DFT results

Compound  Space group  System  Functional  Remark  Result
wurtzite AlN  P63mc  Ge on Al's site next to a vacancy of N, charge -3, spin 1/2, about Cs symmetry, nucleus: N with 3 Al at 1.79 to 1.81 Å, 2.72 Å from the atom with the most spin, mean of 2 alike  DD-PBE0 on HSE06 geometries  -  isotropic ¹⁴N hfcc 23.1 MHz; ¹⁴N dipolar HFCC A$_{dip}$ (A∥ = A$_{iso}$ + 2A_dip) 4.62 MHz; ¹⁴N NQCC 0.29 MHz; net spin within the atom's Voronoi cell 0.094 electrons
wurtzite GaN  P63mc  Zn on Ga's site next to a vacancy of Ga, charge -1, spin 3/2, about C1 symmetry, nucleus: N with 2 Ga at 1.90 Å and 1 Zn at 1.97 Å, with the most spin  r2SCAN on HSE06 geometries  in a test radical the isotropic part was over 25% off the all-electron value  isotropic ¹⁴N hfcc 20.1 MHz; ¹⁴N dipolar HFCC A$_{dip}$ (A∥ = A$_{iso}$ + 2A_dip) 12.2 MHz
beta-Si$_3$N$_4$  -  Ag interstitial, charge -2, spin 1/2, about Cs symmetry, nucleus: N with 3 Si at 1.73 to 1.77 Å, 3.38 Å from the atom with the most spin, mean of 2 alike  hybrid DFT (HSE06)  this charge is never the stable one  isotropic ¹⁴N hfcc 8.29 MHz; ¹⁴N dipolar HFCC A$_{dip}$ (A∥ = A$_{iso}$ + 2A_dip) 1.22 MHz; ¹⁴N NQCC -2.30 MHz; quadrupolar asymmetry parameter η$_Q$ 0.07; net spin within the atom's Voronoi cell 0.028 electrons; s contribution to the site's PAW-sphere spin magnetisation 0.003 electrons
hexagonal BN  -  N antisite on the B site complexed with B-site Al, at the measured lattice, charge -1, spin 1/2, about C1 symmetry, nucleus: N with 3 N at 1.42 to 1.48 Å, part of the defect, 4.41 Å from the atom with the most spin  hybrid DFT (HSE06)  this charge is never the stable one; a lower, rearranged state exists  isotropic ¹⁴N hfcc 1.19 MHz; ¹⁴N dipolar HFCC A$_{dip}$ (A∥ = A$_{iso}$ + 2A_dip) 0.07 MHz; ¹⁴N NQCC -8.14 MHz; quadrupolar asymmetry parameter η$_Q$ 0.12; net spin within the atom's Voronoi cell 0.000 electrons